Simulation summary

Crystal  Symmetry  Case  Functional  Result
Zr2Ag2Al  Cmmm  -  r2SCAN  optical reflectivity R at 450 nm 56 %; optical reflectivity R at 550 nm 54 %; optical reflectivity R at 633 nm 57 %; optical reflectivity R at 650 nm 57 %
orthorhombic La3SnO6  Cmc2_1  -  r2SCAN  La 5d electron count per atom (filled states) 1.1; mean energy of the filled lanthanum 5d states measured from the Fermi level -4.66 eV; La 4f electron count per atom (filled states) 0.2; mean energy of the filled lanthanum 4f states measured from the Fermi level -3.81 eV; Sn 5s electron count per atom (filled states) 1.1; mean energy of the filled tin 5s states measured from the Fermi level -6.63 eV
CaMg2BiP  P3m1  -  r2SCAN+rVV10  heat of formation -0.86 eV/atom
Cs2PtI4  I4/mmm  -  r2SCAN+rVV10  m*_DOS (electrons) 2.2 m₀; 300 K effective density of conduction-band states NC 8e+19 cm⁻³; energy separation to the next conduction band 2.85 eV; hole eff. mass 4.1 m₀; hole DOS effective mass 5.4 m₀; effective density of states at the valence band edge at 300 K 3.1e+20 cm⁻³
tetragonal IrPd3Al4  P4/mmm  Mössbauer signal from 193Ir nuclei  r2SCAN  chemical isomer shift of Ir relative to iridium metal -0.34 mm/s
Pb3GeBr8  R-3m  -  r2SCAN+rVV10  in-plane electron effective mass m*ab 0.37 m₀
orthorhombic Sr3Ca3Pd4  Amm2  -  r2SCAN  Pd 4d electron count per atom (filled states) 9.7; mean energy of the filled palladium 4d states measured from the Fermi level -2.61 eV
tetragonal Y2MgRh4P3  P-4m2  -  r2SCAN  imaginary part of the dielectric constant due to interband transitions at 0.5 eV 46; imaginary part of the dielectric constant due to interband transitions at 0.75 eV 36; imaginary part of the dielectric constant due to interband transitions at 1 eV 29; imaginary part of the dielectric constant due to interband transitions at 1.25 eV 30; imaginary part of the dielectric constant due to interband transitions at 1.5 eV 20; imaginary part of the dielectric constant due to interband transitions at 2 eV 13
cubic Cs3CeF6  Fm-3m  -  r2SCAN+U  band gap pressure coefficient 20.2 meV/GPa; calculated dE_g/d ln V -0.54 eV; calculated derivative of the smallest direct gap with respect to ln V -0.55 eV; logarithmic derivative of the magnetic moment with respect to volume -0.01; hydrostatic bulk modulus 26.8 GPa
triclinic Ni2Cu3Zn2  P-1  -  r2SCAN  elastic constant C45 17.1 GPa; elastic constant C46 9.8 GPa; elastic constant C56 10.5 GPa
AcSc(PO4)2  P-3m1  -  r2SCAN  electron effective mass m* 1.20 m₀
tetragonal La4YMg3  P4/mmm  -  r2SCAN  average volume per atom 32.8 Å3/atom